Computed values

crystal & system & method & remark & result \\
\hline
V_C near the interface of 4H-SiC with SiO$_2$ on both polar c-plane faces & 3.8 Å into the 4H-SiC from interface 1, the Si face, (0001), of 4H-SiC against SiO2, at a site bonded to 4 Si, Fermi level at the VBM of 4H-SiC, against graphite & HSE06 & one site in one model; not checked against measurements & formation energy, charge state +2 1.78 eV; formation energy, charge state +1 3.17 eV; formation energy, charge state 0 4.76 eV; formation energy, charge state -1 7.34 eV; formation energy, charge state -2 9.97 eV \\
near-interface Si vacancy in HfO$_2$/Si(001) & 1.7 Å into the Si from interface 1, the upper (001) face of Si against HfO2, at a site bonded to 4 Si, Fermi level at the VBM of Si, against Si & r2SCAN & one site in one model; not converged with the cell's size; not checked against measurements & formation energy, charge state 0 3.45 eV; formation energy, charge state -1 3.90 eV \\
MoHO2F adsorbed on Mo(110) & - & RPBE//rev-vdW-DF2 & the same calculation in rev-vdW-DF2 missed its lab check & formation energy referenced to solid Mo and gas-phase HF, H$_2$O and H$_2$ -2.83 eV \\
SiH$_2$ on the Si-terminated (10$\bar{1}$2) surface of NbSi$_2$ & - & rev-vdW-DF2 & this method missed its lab check & E$_f$ (vs. SiH$_4$(g), H$_2$(g)) -0.86 eV \\
Ru(cyclo[CCHCHCHCH])Cp adsorbed on Ru(10-15) & - & RPBE//rev-vdW-DF2 & the same calculation in rev-vdW-DF2 missed its lab check & energy of formation from Ru(s), CH$_4$(g) and H$_2$(g) 11.55 eV \\
SiCl$_2$F/NiSi(010) (Ni/Si-terminated, axis convention b < a < c) & - & r²SCAN+rVV10//rev-vdW-DF2 & the same calculation in rev-vdW-DF2 missed its lab check & formation energy ΔE$_f$ with respect to gaseous HF, SiH$_4$, HCl and H$_2$ -4.13 eV \\
self-trapped holes (a peroxide at charge +2) in amorphous In-Ga-Zn oxide (In:Ga:Zn = 3:1:1) & on atoms within a few Å of an O site at the top of the valence band, originally bonded to Zn at 1.93 Å, In at 2.15 Å, In at 2.22 Å, In at 2.26 Å, Fermi level at the conduction band minimum, against the perfect film & r2SCAN & a learned potential made the glass; not checked against measurements, and a related check on crystals missed; one site in one model; the holes would rather be in the valence band & formation energy of the defect in the +2 charge state 2.53 eV \\
adsorbed SiCl$_2$N(CH$_3$)$_2$ on Si-terminated tetragonal WSi$_2$(112) & - & optB88-vdW//rev-vdW-DF2 & the same calculation in rev-vdW-DF2 missed its lab check & formation energy referenced to gas-phase CH$_4$, NH$_3$, SiH$_4$, HCl and H$_2$ -2.09 eV \\
Cl-precovered Rh(111) (6.0 Cl per nm²) with adsorbed CH$_2$OH & slab cell with a surface area of 1.01 nm² & r²SCAN+rVV10//rev-vdW-DF2 & the same calculation in rev-vdW-DF2 missed its lab check on clean surfaces; the slab's lower magnetic state isn't used & formation energy w.r.t. CH$_4$(g) + H$_2$O(g) + H$_2$(g) 0.92 eV; weakening of adsorption relative to the clean surface (positive if weaker) 0.05 eV \\
W(CH) adsorbate on W(110) & - & r²SCAN+rVV10//rev-vdW-DF2 & the same calculation in rev-vdW-DF2 missed its lab check & energy of formation from W(s), CH$_4$(g) and H$_2$(g) 1.59 eV \\
N/Ti-terminated TiN(100) with adsorbed CH$_2$N & - & optB88-vdW//rev-vdW-DF2 & the same calculation in rev-vdW-DF2 missed its lab check & formation energy w.r.t. CH$_4$(g) + NH$_3$(g) + H$_2$(g) 1.66 eV \\
adsorbed SiBrCH$_3$ on Si-terminated C54-TiSi$_2$(111) & - & rev-vdW-DF2 & this method missed its lab check & formation energy ΔE$_f$ with respect to gaseous CH$_4$, SiH$_4$, HBr and H$_2$ -1.19 eV \\
H2O/2OH defect from one additional water molecule in amorphous In-Ga-Zn-O (cation composition 1:3:2) & at a site beside a void where it rests at charge 0 as two hydroxyls, with O bonded to Ga at 1.89 Å, Zn at 2.00 Å, Zn at 2.28 Å, and O bonded to Ga at 1.94 Å, Zn at 1.99 Å, Fermi level at the conduction band minimum, against water vapour & HSE06 (relaxed in HSE06) & a learned potential made the glass; not checked against measurements, and a related check on crystals missed; without dispersion; one site in one model & formation energy of the defect in the 0 charge state -1.08 eV \\
SiN(C(CH$_3$)(NCH(CH$_3$)$_2$))(CH(CH$_3$)$_2$)* on NiSi$_2$(111) (Si termination) & - & optB88-vdW//rev-vdW-DF2 & the same calculation in rev-vdW-DF2 missed its lab check & formation energy ΔE$_f$ with respect to gaseous CH$_4$, NH$_3$, SiH$_4$ and H$_2$ 5.43 eV \\
O_i in amorphous InGaZnO$_4$ generated with a cooling rate of 3 K/ps & relative to (1/2)O$_2$ with E$_F$ at the CB minimum, site whose relaxed q = 0 state is a peroxy group, bonds in Å: first O to Ga 2.02 and In 2.22, second O to In 2.16 and 2.24 & HSE06 & a learned potential made the glass; not checked against measurements, and a related check on crystals missed; a single hole may be bound too weakly; one site in one model & formation energy of the defect in the -1 charge state 0.52 eV \\
oxygen vacancy near the interface of (1$\bar{1}$00)-oriented GaN with SiO$_2$ & 0.7 Å into the amorphous SiO2 from interface 2, at a site bonded to 1 Ga + 1 Si, Fermi level at the VBM of GaN, against O2 molecules & HSE06 & one site in one model; not checked against measurements & formation energy, charge state 0 4.19 eV \\